Calculated properties

At the r2SCAN+rVV10 level, an F atom (bonded to H, and to Al of the surface; donating an H bond to F) of intact adsorbed HF on a-Al<sub>2</sub>O<sub>3</sub> (7.2 F/nm²) (adsorbate coverage of 0.90 per nm²) (remark: one small patch, and a learned potential made the glass; the surface is metastable, as it has a lower form; at best metastable, as a reacted form is lower; a bond of the surface opens) shows a bond length F-H of 1.03 Å, a bond length F-Al (to the surface) of 1.91 Å, a hydrogen-bond length from H to its acceptor (donated to F) of 1.38 Å and a height above the adsorbate-free surface's top heavy atom of 0.1 Å.